## GeRuTeO7 in #14
r²SCAN+rVV10 results
density: 6.66 g/cm³
cohesive energy: 4.62 eV/atom

## Pt2S5 in P21/m, no spin
r²SCAN+rVV10 results
density: 6.33 g/cm³
cohesive energy: 4.33 eV/atom